First-principles data

Q: What does LAK ΔSCF on r2SCAN geometries give for a Zn atom (neighbours O at 1.96, 1.96 and 1.99 Å; H at 1.60 Å; nearest metal Ga at 2.91 Å; 1.6 Å from the defect) at an O vacancy holding two H (charge 0; as two H on metals; the missing O was bonded to 3 In and 1 Zn; nearest metals Zn at 1.9 Å, In at 2.2 Å, In at 2.2 Å, In at 2.3 Å and Zn at 3.0 Å) in InGaZnO4 (amorphous) (remark: not checked against measurements; a learned potential made the glass)?
A: The core-electron binding energy shift ΔCEBE of Zn 2p from the Zn mean in the defect-free film is 0.40 eV.